{"compound": "Y2Ag2ZnHgGa4", "space_group": "C222", "method": "PET-OMat-S (machine-learned potential)", "formation energy from the elements [eV per atom]": -0.4}
{"compound": "Ag2HgCl2Br2", "space_group": "C2", "method": "LDA", "remark": "doubtful: it includes the strain energy of another functional's geometry", "formation energy from the elements [eV per atom]": -0.5}